## CsAg2IBrCl (space group Amm2), 1 + 1 superlattice
PBEsol results
V/N: 34.4 A^3/atom

## trigonal VSeS (space group P-3m1), 4 + 4 superlattice
rev-vdW-DF2 results
V/N: 18.3 A^3/atom

## orthorhombic CaBrCl (calcium bromide chloride) (space group Cmmm), 1 + 1 superlattice
LDA results
V/N: 28.6 A^3/atom

## orthorhombic Y<sub>4</sub>GePTe<sub>2</sub> (space group Cmmm)
HSE06 results
V/N: 26.5 A^3/atom